Simulation summary

aluminium nitride (AlN) in P6$_{3}$mc, ordered alloy with B substituting for 1 of 6 Al atoms, wurtzite phase, neutral Al$_{5}$BN$_{6}$ cell with P31m symmetry, under uniaxial tensile stress in the [0001] direction / RPBE / true tensile stress (at 1% tensile strain): 3.42 GPa / true tensile stress (at 2.5% tensile strain): 8.65 GPa / true tensile stress (at 5% tensile strain): 17.0 GPa / true tensile stress (at 6.2% tensile strain): 20.6 GPa / true tensile stress (at 7.5% tensile strain): 23.7 GPa / true tensile stress (at 8.4% tensile strain): 24.9 GPa
wolfram (W) in Im-3m, [110] tensile deformation with full transverse and shear relaxation / PBEsol / true tensile stress (at 15% tensile strain): 42.1 GPa / true tensile stress (at 17.5% tensile strain): 46.2 GPa / true tensile stress (at 20% tensile strain): 49.5 GPa
elemental rhodium (Rh) in Fm-3m, [111] tensile deformation with full transverse and shear relaxation / PBEsol (remark: past the first instability in r2SCAN) / true tensile stress (at 10% tensile strain): 34.6 GPa / true tensile stress (at 12.5% tensile strain): 38.4 GPa / true tensile stress (at 15% tensile strain): 40.8 GPa / true tensile stress (at 17.5% tensile strain): 42.3 GPa / true tensile stress (at 20% tensile strain): 43.0 GPa / true tensile stress (at 22.5% tensile strain): 42.9 GPa
magnesium monoxide (MgO) in Fm-3m, [111] tensile deformation with full transverse and shear relaxation / r2SCAN (remark: past the first instability in r2SCAN) / true tensile stress (at 47.5% tensile strain): 78.2 GPa / true tensile stress (at 50% tensile strain): 77.5 GPa
NiAl in Pm-3m, in uniaxial strain normal to (111), lateral lattice held / RPBE / true tensile stress (at 1.2% tensile strain): 3.33 GPa / true tensile stress (at 3% tensile strain): 7.66 GPa / true tensile stress (at 6% tensile strain): 13.4 GPa / true tensile stress (at 9% tensile strain): 17.5 GPa / true tensile stress (at 12% tensile strain): 20.3 GPa
gallium monoarsenide (GaAs) in F-43m, uniaxial tension along [100] superimposed on a constant hydrostatic pressure of 8 GPa, other stress components relaxed, stress and strain relative to the hydrostatic state / RPBE / true tensile stress (at 1% tensile strain): 0.80 GPa / true tensile stress (at 2.5% tensile strain): 2.07 GPa / true tensile stress (at 5% tensile strain): 4.29 GPa / true tensile stress (at 7.5% tensile strain): 6.67 GPa / true tensile stress (at 10% tensile strain): 9.07 GPa / true tensile stress (at 12.5% tensile strain): 11.5 GPa
tantalum(III) nitride (TaN) in P-6m2, WC-type phase, stretched in the [2-1-10] direction under uniaxial stress conditions / RPBE / true tensile stress (at 30% tensile strain): 55.6 GPa
strontium titanium trioxide (SrTiO$_{3}$) in Pm-3m, cubic perovskite structure, in tension along [110], other stresses relaxed / PBEsol (remark: in r2SCAN the structure is unstable, or nearly so, even before it's strained) / true tensile stress (at 15% tensile strain): 33.5 GPa / true tensile stress (at 17.5% tensile strain): 37.5 GPa / true tensile stress (at 20% tensile strain): 41.0 GPa / true tensile stress (at 22.5% tensile strain): 44.1 GPa / true tensile stress (at 25% tensile strain): 46.8 GPa / true tensile stress (at 27.5% tensile strain): 49.1 GPa
scandium trialuminide (Al$_{3}$Sc) in Pm-3m, L1_2 phase, under uniaxial tensile stress along [110] / r2SCAN / true tensile stress (at 15% tensile strain): 10.8 GPa / true tensile stress (at 17.5% tensile strain): 11.2 GPa / true tensile stress (at 20% tensile strain): 11.0 GPa / true tensile stress (at 22.5% tensile strain): 6.34 GPa
elemental ruthenium (Ru) in P6$_{3}$/mmc, [10-10] tensile deformation with full transverse and shear relaxation / RPBE / true tensile stress (at 1% tensile strain): 4.43 GPa / true tensile stress (at 2.5% tensile strain): 10.6 GPa / true tensile stress (at 5% tensile strain): 19.4 GPa / true tensile stress (at 7.5% tensile strain): 26.3 GPa / true tensile stress (at 10% tensile strain): 31.4 GPa / true tensile stress (at 12.5% tensile strain): 34.7 GPa
columbium (Nb) in Im-3m, [110] tensile deformation with full transverse and shear relaxation / r2SCAN (remark: the structure may change to another form before the highest stress) / true tensile stress (at 3.1% tensile strain): 0.70 GPa / true tensile stress (at 3.8% tensile strain): 1.10 GPa / true tensile stress (at 5% tensile strain): 2.45 GPa / true tensile stress (at 7.5% tensile strain): 5.49 GPa / true tensile stress (at 10% tensile strain): 8.69 GPa / true tensile stress (at 12.5% tensile strain): 12.0 GPa
titanium(III) nitride (TiN) in Fm-3m, uniaxial deformation normal to the (100) planes, Poisson effect suppressed / r2SCAN (remark: past the first instability in r2SCAN) / true tensile stress (at 9% tensile strain): 32.8 GPa / true tensile stress (at 12% tensile strain): 36.4 GPa / true tensile stress (at 15% tensile strain): 37.5 GPa / true tensile stress (at 18% tensile strain): 36.9 GPa / true tensile stress (at 21% tensile strain): 35.4 GPa